DFT results

HSE06 hybrid DFT predicts that a Si vacancy near the interface of pseudomorphic Si0.5Ge0.5 on Si(001) (2.1 Å into the Si0.5Ge0.5 from interface 1, at a site bonded to 1 Ge + 3 Si) (remark: one site in one model; this method missed its lab check) has an E_T,vert(0→-1) − E_V(Si0.5Ge0.5) of 0.51 eV, a lattice relaxation energy following the vertical 0 → -1 transition of 0.16 eV, an E_T,vert(-1→0) − E_V(Si0.5Ge0.5) of 0.20 eV, a lattice relaxation energy following the vertical -1 → 0 transition of 0.15 eV and a mass-weighted structural difference between the equilibrium geometries in charge states 0 and -1 of 2.9 amu^½ Å.